| crystal | case | method | remark | result |
|---|---|---|---|---|
| amorphous In-Zn oxide (In:Zn = 1:3) | O atom (bonded to 4 Zn; 3.06 Å from the defect) at an O vacancy holding one H (charge +1; as H on metal; the missing O was bonded to 4 Zn; nearest metals Zn at 1.7 Å, Zn at 2.0 Å, Zn at 2.4 Å, Zn at 2.6 Å and Zn at 3.4 Å) | HSE06 on r²SCAN geometries | such values missed their lab check; a learned potential made the glass; includes a lasting rearrangement of the glass | quadrupole coupling C_Q of ¹⁷O -2.20 MHz |
| low-density a-InGaZnO4 (ρ = 4.75 g/cm³) | O atom (bonded to 1 In, 1 Ga and 1 Zn; 3.08 Å from the defect) at an O vacancy holding one H (charge +1; as H on metal; the missing O was bonded to 2 In and 1 Ga; nearest metals Ga at 1.8 Å, In at 2.3 Å, In at 2.7 Å, Zn at 3.2 Å and In at 3.5 Å) | HSE06 on r²SCAN geometries | such values missed their lab check; a learned potential made the glass | quadrupole coupling C_Q of ¹⁷O 6.05 MHz |
| amorphous oxide with a metal composition of In:Ga:Zn = 3:1:1 | O atom (bonded to 4 In; 3.14 Å from the defect) at an O vacancy holding two H (charge +2; as one H on metal and a hydroxyl; the missing O was bonded to 3 In; nearest metals In at 1.8 Å, In at 2.5 Å, In at 2.7 Å, Zn at 3.3 Å and In at 3.5 Å) | HSE06 on r²SCAN geometries | such values missed their lab check; a learned potential made the glass | quadrupole coupling C_Q of ¹⁷O 0.86 MHz |
| amorphous oxide with a metal composition of In:Ga:Zn = 2:1:1 | O atom (bonded to 3 In and 1 Zn at 2.01 to 2.23 Å), defect-free, quenched sample 7 | r²SCAN with semicore states | such values missed their lab check; a learned potential made the glass | quadrupole coupling C_Q of ¹⁷O -1.76 MHz |
| amorphous In-Ga oxide (In:Ga = 1:1) | O atom (bonded to 1 In and 2 Ga at 1.88 to 2.27 Å), defect-free, quenched sample 3 | r²SCAN with semicore states | such values missed their lab check; a learned potential made the glass | quadrupole coupling C_Q of ¹⁷O 4.77 MHz |
| amorphous oxide with a metal composition of In:Ga:Zn = 1:1:2 | O atom (bonded to 1 In, 1 Ga and 2 Zn at 1.89 to 2.15 Å), defect-free, quenched sample 2 | r²SCAN with semicore states | such values missed their lab check; a learned potential made the glass | quadrupole coupling C_Q of ¹⁷O 2.45 MHz |
| amorphous oxide of In and Ga in the atomic ratio 3:1 | O atom (of a hydroxyl; neighbours In at 2.17 Å (which has 5 O), In at 2.32 Å (6 O), In at 2.37 Å (6 O); H at 0.978 Å; 0.98 Å from the defect) at interstitial H (charge -1; as a hydroxyl; nearest metals In at 2.6 Å, In at 2.7 Å, In at 2.8 Å, In at 2.9 Å and In at 3.1 Å) | DFT-r2SCAN | such values missed their lab check; a learned potential made the glass; it may ionize in a larger cell; metals trap two of the electrons, and in HSE06 such forms are almost never as stable as charge +1 | quadrupole coupling C_Q of ¹⁷O -4.90 MHz; field-gradient asymmetry η 0.30 |
| amorphous oxide with a metal composition of In:Ga:Zn = 2:1:2 | O atom (of a hydroxyl; neighbours Zn at 2.10 Å (which has 4 O), In at 2.19 Å (6 O), In at 2.19 Å (5 O); H at 0.995 Å; 0.99 Å from the defect) at interstitial H (charge -1; as a hydroxyl; nearest metals In at 2.6 Å, Zn at 2.7 Å, In at 2.7 Å, In at 2.7 Å and In at 2.8 Å) | LAK on r²SCAN geometries | such values missed their lab check; a learned potential made the glass; it may ionize in a larger cell; metals trap two of the electrons, and in HSE06 such forms are almost never as stable as charge +1; includes a lasting rearrangement of the glass | quadrupole coupling C_Q of ¹⁷O -4.90 MHz; field-gradient asymmetry η 0.66 |
| amorphous Ga2O3 | O atom (bonded to 3 Ga; 3.53 Å from the defect) at interstitial H (charge -1; as a hydroxyl; nearest metals Ga at 2.4 Å, Ga at 2.7 Å, Ga at 2.8 Å, Ga at 2.9 Å and Ga at 3.1 Å) | DFT-r2SCAN | such values missed their lab check; a learned potential made the glass; metals trap two of the electrons, and in HSE06 such forms are almost never as stable as charge +1; the sign means little, as η is near 1 | quadrupole coupling C_Q of ¹⁷O 4.49 MHz; field-gradient asymmetry η 0.97 |
| amorphous In-Ga-Zn oxide (In:Ga:Zn = 2:2:1) | O atom (bonded to 2 In, 1 Ga and 1 Zn at 1.81 to 2.51 Å), defect-free, quenched sample 8 | DFT-r2SCAN | such values missed their lab check; a learned potential made the glass; the sign means little, as η is near 1 | quadrupole coupling C_Q of ¹⁷O 2.50 MHz; field-gradient asymmetry η 0.98 |
| amorphous oxide of In and Ga in the atomic ratio 2:1 | O atom (bonded to 3 In and 1 Ga; 3.33 Å from the defect) at an O vacancy (charge +2; the missing O was bonded to 1 In and 2 Ga; nearest metals Ga at 2.1 Å, In at 2.4 Å, Ga at 2.6 Å, In at 3.3 Å and In at 3.3 Å) | LAK on r²SCAN geometries | such values missed their lab check; a learned potential made the glass | quadrupole coupling C_Q of ¹⁷O 1.32 MHz |
| amorphous In-Ga-Zn oxide (In:Ga:Zn = 1:3:2) | O atom (bonded to 2 Ga and 1 Zn; 3.44 Å from the defect) at interstitial H (charge -1; as a hydroxyl; nearest metals Zn at 2.2 Å, Ga at 2.5 Å, Ga at 2.7 Å, In at 2.8 Å and Ga at 3.0 Å) | LAK on r²SCAN geometries | such values missed their lab check; a learned potential made the glass; it may ionize in a larger cell; metals trap two of the electrons, and in HSE06 such forms are almost never as stable as charge +1; includes a lasting rearrangement of the glass | quadrupole coupling C_Q of ¹⁷O 4.00 MHz |
| amorphous oxide with a metal composition of In:Ga:Zn = 2:1:3 | O atom (bonded to 2 In, 1 Ga and 1 Zn at 1.91 to 2.27 Å), defect-free, quenched sample 2 | DFT-r2SCAN | such values missed their lab check; a learned potential made the glass | quadrupole coupling C_Q of ¹⁷O 2.49 MHz; field-gradient asymmetry η 0.64 |
| amorphous In-Ga-Zn oxide (In:Ga:Zn = 5:1:6) | O atom (bonded to 2 In and 1 Zn; to 2 In and 2 Zn without the defect; 3.82 Å from the defect) at interstitial H (charge +1; as a hydroxyl; nearest metals In at 2.5 Å, In at 2.7 Å, In at 2.7 Å, Zn at 2.8 Å and Zn at 3.0 Å) | HSE06 on r²SCAN geometries | such values missed their lab check; a learned potential made the glass | quadrupole coupling C_Q of ¹⁷O 2.89 MHz |
| amorphous In-Ga-Zn oxide (In:Ga:Zn = 10:1:1) | O atom (of a hydroxyl; neighbours In at 2.07 Å (which has 6 O), In at 2.26 Å (6 O); H at 0.984 Å; 0.98 Å from the defect) at interstitial H (charge +1; as a hydroxyl; nearest metals Ga at 2.4 Å, In at 2.6 Å, In at 2.9 Å, In at 3.1 Å and In at 3.3 Å) | DFT-r2SCAN | such values missed their lab check; a learned potential made the glass; includes a lasting rearrangement of the glass | quadrupole coupling C_Q of ¹⁷O -5.27 MHz; field-gradient asymmetry η 0.70 |
| amorphous In-Ga-Zn oxide (In:Ga:Zn = 3:1:2) | O atom (bonded to 1 Ga and 3 Zn; 2.55 Å from the defect) at an O vacancy (charge 0; the missing O was bonded to 1 In, 1 Ga and 2 Zn; nearest metals Ga at 1.8 Å, Zn at 1.9 Å, Zn at 2.4 Å, In at 2.5 Å and In at 3.4 Å) | HSE06 on r²SCAN geometries | such values missed their lab check; a learned potential made the glass | quadrupole coupling C_Q of ¹⁷O 4.60 MHz |
| amorphous oxide of In and Zn in the atomic ratio 1:1 | O atom (bonded to 2 In and 2 Zn; 3.18 Å from the defect) at an O vacancy (charge 0; the missing O was bonded to 1 In and 3 Zn; nearest metals In at 1.7 Å, Zn at 1.7 Å, Zn at 1.7 Å, Zn at 2.6 Å and Zn at 3.3 Å) | LAK on r²SCAN geometries | such values missed their lab check; a learned potential made the glass | quadrupole coupling C_Q of ¹⁷O -2.65 MHz |
| amorphous In-Ga-Zn oxide (In:Ga:Zn = 1:3:6) | O atom (bonded to 1 Ga and 3 Zn; 3.79 Å from the defect) at interstitial H (charge -1; as a hydroxyl; nearest metals Ga at 2.4 Å, Zn at 2.6 Å, In at 2.7 Å, In at 2.7 Å and Zn at 3.0 Å) | LAK on r²SCAN geometries | such values missed their lab check; a learned potential made the glass; metals trap two of the electrons, and in HSE06 such forms are almost never as stable as charge +1 | quadrupole coupling C_Q of ¹⁷O -2.59 MHz |
| amorphous oxide with a metal composition of In:Ga:Zn = 1:2:1 | O atom (bonded to 1 In and 2 Ga; 2.96 Å from the defect) at an O vacancy (charge +2; the missing O was bonded to 1 In and 2 Ga; nearest metals In at 1.8 Å, Ga at 2.1 Å, Ga at 2.9 Å, Zn at 3.2 Å and Ga at 3.3 Å) | HSE06 on r²SCAN geometries | such values missed their lab check; a learned potential made the glass | quadrupole coupling C_Q of ¹⁷O 5.26 MHz |
| amorphous oxide with a metal composition of In:Ga:Zn = 4:2:3 | O atom (bonded to 2 In and 1 Ga at 1.84 to 2.20 Å), defect-free, quenched sample 1 | LAK on r²SCAN geometries | such values missed their lab check; a learned potential made the glass | quadrupole coupling C_Q of ¹⁷O 5.08 MHz |